First-principles data

nickel monoaluminide in Pm$\bar{3}$m, Re diffusion by exchange with a vacancy, on the Al sublattice, in a pair with one Al vacancy by r2SCAN meta-GGA (remark: in the lowest pair an atom of Ni has filled the Al vacancy and left its own site empty) -> Bader charge of Re (in the lowest state) -0.30 e, magnetic moment of Re (in the lowest state) 0 μB, relaxation volume (in the lowest state) -3.4 Å³, shortest Re-Ni distance (in the lowest state) 2.46 Å, shortest Re-Al distance (in the lowest state) 2.87 Å
hafnium carbide in Fm$\bar{3}$m, Re diffusion by exchange with a vacancy, on the Hf sublattice, in a pair with one Hf vacancy by r2SCAN meta-GGA -> Bader charge of Re (at the transition state) 0.54 e, magnetic moment of Re (at the transition state) 0 μB, relaxation volume (at the transition state) -2.6 Å³, shortest Re-C distance (at the transition state) 1.84 Å
ditungsten carbide in P$\bar{3}$1m, Re diffusion by exchange with a vacancy, on the W sublattice, in a pair with one W vacancy by r2SCAN meta-GGA -> Bader charge of Re (at the transition state) 0.29 e, magnetic moment of Re (at the transition state) 0 μB, relaxation volume (at the transition state) -4.3 Å³, shortest Re-C distance (at the transition state) 2.06 Å, shortest Re-W distance (at the transition state) 2.61 Å
Al3Sc in Pm-3m, Re on Al's site by r2SCAN meta-GGA -> Bader charge of Re -3.45 e, magnetic moment of Re 0 μB, shortest Re-Al distance 2.77 Å, shortest Re-Sc distance 2.91 Å
Ti$_{2}$CN in I4$_{1}$/amd, Re interstitial (Re$_{i}$), alloy with an ordered atomic arrangement by r2SCAN meta-GGA -> Bader charge of Re 0.64 e, magnetic moment of Re 0 μB, relaxation volume 25.1 Å³, shortest Re-C distance 1.90 Å, shortest Re-N distance 1.91 Å, shortest Re-Ti distance 2.09 Å
molybdenum mononitride in Pnma, Re diffusion by exchange with a vacancy, Mo-site substitution plus Mo vacancy, b < c < a cell convention by r2SCAN meta-GGA -> Bader charge of Re (in the lowest state) 1.47 e, magnetic moment of Re (in the lowest state) 0 μB, relaxation volume (in the lowest state) -6.2 Å³, shortest Re-N distance (in the lowest state) 2.05 Å, shortest Re-Mo distance (in the lowest state) 2.66 Å
interstitial Re in amorphous W$_{64}$B$_{20}$N$_{16}$, inserted into the largest voids, then relaxed, average over sites by r2SCAN meta-GGA (remark: a learned potential made the glass) -> Bader charge of Re (at rest) -0.01 e, Bader volume of Re (at rest) 15.6 Å³, magnetic moment of Re (at rest) 0 μB, distance from Re to its nearest atom (at rest) 2.04 Å